DFT results

[optB88-vdW//r2SCAN+rVV10] clean (100) surface of TiN, reaction C2H2N3* + H2 → triazole + H* at a full inhibitor layer of 1,2,4-triazole (bound by triazole → C2H2N3* + ½ H2; 5.6 per nm²), 1.78 nm² surface unit cell (remark: r2SCAN+rVV10 missed its lab check on layers' densities and losses): ΔE_rxn (separated reactants → adsorbed products) = 0.80 eV, net reaction energy with reactants and products at infinite separation = 2.01 eV, desorption energy of the gaseous by-product = 1.21 eV
[transition-state theory on r2SCAN+rVV10] monoclinic HfO₂(001) after amination to coverages of 3.8 nm⁻² bridging NH₂ and 3.8 nm⁻² bridging OH, reaction O-H* + HfCl4 → O-HfCl3* + HCl at a full inhibitor layer of aniline (bound by aniline + NH2* → C6H6N* + NH3; 3.8 per nm²), less one molecule per cell,, 10 Pa gas pressure, 1.06 nm² cell (remark: not checked against measurements; from a constrained structure, not a true saddle; the products lie above the transition state; the slab has a lower form; with estimated vibrations): Arrhenius activation energy of the reaction from the adsorbed state at 250 °C = 1.09 eV, log10 A (s⁻¹), reaction from the adsorbed state, 250 °C = 13.6, log10(k/s⁻¹) from the adsorbed state at 250 °C = 3.1, log10 of the reactive sticking probability at 250 °C = 0.0
[transition-state theory on r2SCAN+rVV10] bare W(110) surface, reaction PC4H11O3* → PC4H10O2* + HO* at a full inhibitor layer of butylphosphonic acid (bound by BuPO3H2 → PC4H10O3* + ½ H2; 5.4 per nm²), 1.48 nm² surface unit cell (remark: this method missed its lab check on layers' densities and losses; an unconfirmed saddle; faster ways of decomposing weren't searched; other bonds change too; the initial surface has a lower form; the product can fall back, so it assumes a further step that takes 1 s; the products may lie far above their lowest places; with estimated vibrations): base-10 logarithm of the per-site net rate in s⁻¹ at 150 °C, assuming no competing reactions = 0.7, base-10 logarithm of the per-site net rate in s⁻¹ at 250 °C, assuming no competing reactions = 0.6, base-10 logarithm of the per-site net rate in s⁻¹ at 350 °C, assuming no competing reactions = 0.5, base-10 logarithm of the per-site net rate in s⁻¹ at 450 °C, assuming no competing reactions = 0.4
[transition-state theory on optB88-vdW//r2SCAN+rVV10] bare Cu(111) surface, tricarbonyl(1,3-cyclohexadiene)ruthenium adsorbed on a full inhibitor layer of 3-hexyne (bound by hexyne → C6H9* + ½ H2; 2.7 per nm²), less one molecule per cell,, 1.48 nm² surface unit cell (remark: not checked against measurements; the inhibitors move aside, over an unknown barrier; with estimated vibrations): Arrhenius activation energy of molecular desorption at 250 °C = 0.88 eV, log10 k_des (k_des in s⁻¹) for desorption of the intact molecule at 150 °C = 7.5, log10 k_des (k_des in s⁻¹) for desorption of the intact molecule at 250 °C = 9.6, log10 k_des (k_des in s⁻¹) for desorption of the intact molecule at 350 °C = 10.9
[r2SCAN+rVV10] dried amorphous SiO2, with strained, exposed Si and 1.4 free OH per nm², (1-ethyl-1,4-cyclohexadiene)(ethylbenzene)ruthenium adsorbed, 1.45 nm² cell (remark: not checked against measurements; a lower, reacted state exists; one patch of a glass that a learned potential made; the slab has a lower form): molecular adsorption energy (negative if bound) = -1.00 eV
[r2SCAN+rVV10] bare Ru(0001) surface, reaction C6H18NSi2* + H2 → SiMe3(NHSiMe3) + H* at a full inhibitor layer of hexamethyldisilazane (bound by SiMe3(NHSiMe3) → Si2C6H18N* + ½ H2; 1.9 per nm²), 1.57 nm² surface unit cell: dTS(H–C) of the bond formed in the reaction = 1.36 Å, H-H separation in the transition state, bond broken in the reaction = 2.48 Å, smallest of the 3 scissile carbon–ruthenium bond distances at the transition state = 2.25 Å, longest of the 3 scissile C–Ru bond lengths in the TS geometry = 2.60 Å, lower bound on the imaginary frequency of the transition state = 765 cm^-1, ZPE correction to the transition-state energy, relative to the separated reactants = 0.06 eV